According to optPBE-vdW, Ca₂RuAg₃O₆ (C2/m) (remark: doubtful: it includes the strain energy of another functional's geometry) has a formation energy of -1.57 eV/atom.
In experiments on PtSn (P63/mmc), the formation enthalpy is -117 kJ/mol, or -0.607 eV/atom (NiAs type, 298 K). At the AM05 level, hexagonal PtSn shows a formation energy of -0.49 eV/atom.
According to LDA, TiTe (Cmcm) (remark: doubtful: it includes the strain energy of another functional's geometry) has a formation energy of -0.73 eV/atom.
At the LDA level, Sc2CuGe3 (P-6m2) shows a formation energy of -0.53 eV/atom.
At the PET-OMat-S (machine-learned potential) level, Mg₂Cd₃Se₃Te₂ (R3m) shows a formation energy of -0.76 eV/atom.
According to r²SCAN, Sn₄SO₇ (R3) (remark: doubtful: it includes the strain energy of another functional's geometry) has a formation energy of -1.46 eV/atom.
According to mBEEF, BaPd2In5 (Immm) (remark: doubtful: it includes the strain energy of another functional's geometry) has a formation energy of -0.63 eV/atom.
At the GGA-PBEsol level, La₂OSeF₂ (R3̄m) shows a formation energy of -3.48 eV/atom.
According to SG4, TiTa₂C (Cmmm) has a formation energy of -0.36 eV/atom.
At the HSE level, TaCo (P21/m) shows a formation energy of 0.02 eV/atom.
According to r²SCAN, Co4Pd3Ni3 (P3m1) (remark: doubtful: it includes the strain energy of another functional's geometry) has a formation energy of 0.08 eV/atom.
At the r²SCAN level, Ni3Sn-type Mn₃Sn shows a formation energy of -0.04 eV/atom.
According to r²SCAN, InBr2I (P63/mmc) (remark: doubtful: it relaxed to a cell whose proportions differ from the given one's by over 8%) has a formation energy of -0.52 eV/atom.
According to LDA, SrMnSn3 (Pm-3m) (remark: not the ground state; doubtful: it includes the strain energy of another functional's geometry) has a formation energy of -0.08 eV/atom.
According to r²SCAN, Zr2NbSb (P4/mmm) has a formation energy of -0.45 eV/atom.
According to GGA-PBEsol, Ba₃SrPb₂O₈ (Amm2) has a formation energy of -2.10 eV/atom.
At the RPA@r2SCAN level, BaInAlO4 (I4mm) (remark: doubtful: it includes the strain energy of another functional's geometry) shows a formation energy of -2.52 eV/atom.
According to r2SCAN+D3(BJ), C₂₈H₂₄N₂O₄S₄ (P1̄) (remark: doubtful: the cell isn't fully relaxed) has a formation energy of -0.18 eV/atom.
At the GGA-PBEsol level, FeWSe₄ (P2/c) shows a formation energy of -0.28 eV/atom.
According to mBEEF, SrSiTaVO₈ (P3) has a formation energy of -2.92 eV/atom.
At the HSE level, WV₂CrN₄ (Cmmm) (remark: doubtful: it includes the strain energy of another functional's geometry) shows a formation energy of -0.85 eV/atom.
At the N12 level, C₁₆H₁₀HgN₄O₂ (P1̄) (remark: doubtful: it includes the strain energy of another functional's geometry) shows a formation energy of -0.12 eV/atom.
At the SOGGA level, B₃Al₅As₃Sb₅ (R3m) (remark: doubtful: it includes the strain energy of another functional's geometry) shows a formation energy of 0.21 eV/atom.
According to optB86b-vdW, AlBSb₂ (R3m) (remark: doubtful: it includes the strain energy of another functional's geometry) has a formation energy of 0.31 eV/atom.
According to r2SCAN+rVV10, PdCuSn₆ (R3̄) (remark: doubtful: it includes the strain energy of another functional's geometry) has a formation energy of -0.01 eV/atom.
According to r²SCAN, LaRuMnSi₂ (C2) has a formation energy of -0.75 eV/atom.
According to vdW-DF-cx, BaLa₂Fe (R3̄m) has a formation energy of 0.22 eV/atom.
At the rSCAN level, Sc2Rh4PbAl (P4/mmm) (remark: doubtful: it includes the strain energy of another functional's geometry) shows a formation energy of -0.91 eV/atom.
At the SevenNet-0 (machine-learned potential) level, HoBi₂O₄Cl (P4/mmm) shows a formation energy of -2.10 eV/atom.
At the GGA-PBEsol level, YFO (YFeO₃) (Imma) (remark: doubtful) shows a formation energy of -2.47 eV/atom.
According to rVV10, C₁₇H₁₅AsO₄ (P1) (remark: doubtful: the cell isn't fully relaxed) has a formation energy of -0.22 eV/atom.
According to GGA-PBEsol, In₄CSeS (Imma) has a formation energy of 0.24 eV/atom.